[LDA] Zr on nitride planes Al·Al·Al·Al·Al·Al·Ga·Al·Al·Al·Al·Ga·Ga·Ga on GaN at +0.5% strain, In in channel plane 4 (remark: planes in order from the GaN): average barrier height = 1.39 eV, buckling of the flattest nitride plane = 0.53 Å, depth of the two-dimensional electron system (2DES) = 7.24 Å, sub-band splitting = 0.970 eV